First-principles data

[r²SCAN + spin-orbit coupling] MgGa2 in P63/mmc, no. 194, relaxed using the r2SCAN functional: specific Sharvin conductance, (0001) plane = 0.354 ×10¹⁵ S/m², specific Sharvin conductance, (10-10) plane = 0.449 ×10¹⁵ S/m², specific Sharvin conductance, (11-20) plane = 0.464 ×10¹⁵ S/m², specific Sharvin conductance, (10-11) plane = 0.440 ×10¹⁵ S/m²
[r2SCAN] SrPtGe in P213, no. 198, relaxed using the r2SCAN functional: specific Sharvin conductance, (001) plane = 0.169 ×10¹⁵ S/m², specific Sharvin conductance, (110) plane = 0.183 ×10¹⁵ S/m², specific Sharvin conductance, (111) plane = 0.190 ×10¹⁵ S/m²
[r²SCAN + spin-orbit coupling] Hf2S in P63/mmc, no. 194, relaxed using the r2SCAN functional: specific Sharvin conductance, (0001) plane = 0.261 ×10¹⁵ S/m², specific Sharvin conductance, (10-10) plane = 0.301 ×10¹⁵ S/m², specific Sharvin conductance, (11-20) plane = 0.304 ×10¹⁵ S/m², specific Sharvin conductance, (10-11) plane = 0.304 ×10¹⁵ S/m²
[HSE06] CrB-type NbB in Cmcm (remark: not checked against measurements): specific Sharvin conductance, (111) plane = 0.497 ×10¹⁵ S/m², ballistic conductance per area, mean over all planes = 0.514 ×10¹⁵ S/m²
[r²SCAN + spin-orbit coupling] Na2Au in I4/mcm, no. 140, relaxed using the r2SCAN functional: specific Sharvin conductance, (001) plane = 0.668 ×10¹⁵ S/m², specific Sharvin conductance, (100) plane = 0.344 ×10¹⁵ S/m², specific Sharvin conductance, (110) plane = 0.305 ×10¹⁵ S/m², specific Sharvin conductance, (101) plane = 0.577 ×10¹⁵ S/m², specific Sharvin conductance, (111) plane = 0.530 ×10¹⁵ S/m²
[LAK] LuPdGa2 in Cmcm, r2SCAN structure, axes a < c < b: specific Sharvin conductance, (001) plane = 0.476 ×10¹⁵ S/m², specific Sharvin conductance, (100) plane = 0.531 ×10¹⁵ S/m², specific Sharvin conductance, (010) plane = 0.443 ×10¹⁵ S/m², specific Sharvin conductance, (110) plane = 0.516 ×10¹⁵ S/m², specific Sharvin conductance, (101) plane = 0.524 ×10¹⁵ S/m², specific Sharvin conductance, (011) plane = 0.489 ×10¹⁵ S/m²
[r²SCAN + spin-orbit coupling] LaIr2Si2 in P4/nmm, r2SCAN structure: specific Sharvin conductance, (001) plane = 0.165 ×10¹⁵ S/m², specific Sharvin conductance, (100) plane = 0.549 ×10¹⁵ S/m², specific Sharvin conductance, (110) plane = 0.543 ×10¹⁵ S/m², specific Sharvin conductance, (101) plane = 0.517 ×10¹⁵ S/m², specific Sharvin conductance, (111) plane = 0.523 ×10¹⁵ S/m²
[r2SCAN] La3ZrSb5 in P63/mcm, no. 193, relaxed using the r2SCAN functional (remark: without dispersion, so weakly bound layers or chains may lie too far apart): specific Sharvin conductance, (0001) plane = 0.295 ×10¹⁵ S/m², specific Sharvin conductance, (10-10) plane = 0.132 ×10¹⁵ S/m², specific Sharvin conductance, (11-20) plane = 0.134 ×10¹⁵ S/m², specific Sharvin conductance, (10-11) plane = 0.263 ×10¹⁵ S/m²
[LAK] Chevrel phase LuMo6S8, relaxed using the r2SCAN functional: specific Sharvin conductance, (0001) plane = 0.251 ×10¹⁵ S/m², specific Sharvin conductance, (10-10) plane = 0.0911 ×10¹⁵ S/m², specific Sharvin conductance, (11-20) plane = 0.0912 ×10¹⁵ S/m², specific Sharvin conductance, (10-11) plane = 0.165 ×10¹⁵ S/m²
[r²SCAN + spin-orbit coupling] CaAg in Cmcm, r2SCAN structure, axes a < c < b: specific Sharvin conductance, (111) plane = 0.573 ×10¹⁵ S/m²
[r²SCAN + spin-orbit coupling] face-centered cubic Tl, relaxed using the r2SCAN functional (remark: the lattice has imaginary phonons at 295 K in one or more functionals): specific Sharvin conductance, (001) plane = 0.849 ×10¹⁵ S/m², specific Sharvin conductance, (110) plane = 0.792 ×10¹⁵ S/m², specific Sharvin conductance, (111) plane = 0.833 ×10¹⁵ S/m²
[r²SCAN + spin-orbit coupling] CaPdCd in Pnma, no. 62, r2SCAN-optimized geometry with lattice parameters b < a < c: specific Sharvin conductance, (111) plane = 0.497 ×10¹⁵ S/m²
[PBEsol] YIrGe in Pnma, r2SCAN structure, axes b < a < c: specific Sharvin conductance, (001) plane = 0.243 ×10¹⁵ S/m², specific Sharvin conductance, (100) plane = 0.233 ×10¹⁵ S/m², specific Sharvin conductance, (010) plane = 0.298 ×10¹⁵ S/m², specific Sharvin conductance, (110) plane = 0.285 ×10¹⁵ S/m², specific Sharvin conductance, (101) plane = 0.244 ×10¹⁵ S/m², specific Sharvin conductance, (011) plane = 0.311 ×10¹⁵ S/m²
[PBEsol] CaCuIn2 in Cmcm, no. 63, r2SCAN-optimized geometry with lattice parameters a < c < b: specific Sharvin conductance, (111) plane = 0.422 ×10¹⁵ S/m²
[LAK] Y5Pd2In4 in Pbam, r2SCAN structure, axes c < a < b: specific Sharvin conductance, (001) plane = 0.387 ×10¹⁵ S/m², specific Sharvin conductance, (100) plane = 0.264 ×10¹⁵ S/m², specific Sharvin conductance, (010) plane = 0.193 ×10¹⁵ S/m², specific Sharvin conductance, (110) plane = 0.257 ×10¹⁵ S/m², specific Sharvin conductance, (101) plane = 0.391 ×10¹⁵ S/m², specific Sharvin conductance, (011) plane = 0.385 ×10¹⁵ S/m²
[TASK] B2 TiRh in Pm-3m, no. 221 (remark: not checked against measurements; the lattice has imaginary phonons at 295 K in one or more functionals): specific Sharvin conductance, (001) plane = 1.37 ×10¹⁵ S/m², specific Sharvin conductance, (110) plane = 1.40 ×10¹⁵ S/m², specific Sharvin conductance, (111) plane = 1.42 ×10¹⁵ S/m², ballistic conductance per area, mean over all planes = 1.40 ×10¹⁵ S/m²